{"formula": "ScInW2N6", "sg": "#6", "case": "-3% biaxial (100) strain at constant perpendicular cell length", "xc": "HSEsol", "remark": "without LO-TO splitting", "highest zone-center phonon [cm⁻¹]": 1052}
{"formula": "Ta3Co4Rh", "sg": "#65", "xc": "SevenNet-0 (machine-learned potential)", "bulk modulus [GPa]": 205}
{"formula": "Zn5S2Se2Te", "sg": "#44", "xc": "AM05", "remark": "doubtful: it includes the strain energy of another functional's geometry", "formation energy [eV per atom]": -0.6}
{"formula": "ordered Sn0.25Si0.25Ge0.5", "sg": "#6", "xc": "GGA-PBEsol", "volume [Å³ per atom]": 25}
{"formula": "HfTi2GaB", "sg": "#123", "xc": "PET-OMat-S (machine-learned potential)", "bulk modulus [GPa]": 129}
{"formula": "TiCr5Se6", "sg": "#162", "xc": "PBEsol+SOC", "remark": "doubtful", "magnetic moment [μB per atom]": 1.3}
{"formula": "AlB2-type NbB2", "xc": "TM", "density of states within about 0.4 eV of the Fermi level [states/eV per atom]": 0.341}
{"formula": "AgTeF6", "sg": "#225", "case": "+2.4% biaxial (111) strain at constant perpendicular cell length", "xc": "HSE06 hybrid DFT", "calculated band gap [eV]": 0.0}
{"formula": "CsScCdF6", "sg": "#149", "xc": "r2SCAN+SOC", "volume [Å³ per atom]": 20}
{"formula": "Ca3SeSiC2", "sg": "#65", "xc": "TM", "electron effective mass [electron masses]": 0.28}
{"formula": "Ti2CSi", "sg": "#44", "xc": "r2SCAN meta-GGA", "density [g/cm³]": 4.603, "mean distance to the nearest neighbour [Å]": 2.121, "lattice constant a [Å]": 2.949, "lattice constant b [Å]": 7.097, "lattice constant c [Å]": 4.683, "mean distance from the Ti site to its 2 nearest neighbours [Å]": 2.274}
{"formula": "SnSi2", "sg": "#141", "case": "-0.75% (001) biaxial strain", "xc": "HSE06 hybrid DFT", "calculated smallest direct gap [eV]": 0.660}